Simulation summary

r²SCAN run on non-crystalline InGaZnO4 formed by cooling at 3 kelvin per picosecond, In atom (bonded to 6 O; to 5 O without the defect; 2.85 Å from the defect) at interstitial H (charge +1; as a hydroxyl; nearest metals Zn at 2.3 Å, In at 2.7 Å, In at 2.7 Å, In at 2.8 Å and Zn at 3.0 Å) (remark: such values missed their lab check, which had only other elements; a learned potential made the glass) finished: ¹¹⁵In quadrupolar coupling constant C_Q = -193 MHz, quadrupolar asymmetry = 0.74